Calculated properties

| Crystal | System | Theory | Remark | ¹⁷O C_Q [MHz] | Quadrupolar asymmetry |
|---|---|---|---|---|---|
| amorphous phase of InGaZnO4 (270 K/ps quench) | O atom (bonded to 2 Ga and 2 Zn; to 2 Ga and 1 Zn without the defect; 2.56 Å from the defect) at an O vacancy holding one H (charge +1; as H on metal; the missing O was bonded to 1 In and 2 Ga; nearest metals Ga at 1.8 Å, Ga at 2.0 Å, In at 2.5 Å, In at 3.2 Å and Zn at 3.2 Å) | r2SCAN | such values missed their lab check; a learned potential made the glass; includes a lasting rearrangement of the glass | 4.00 | 0.44 |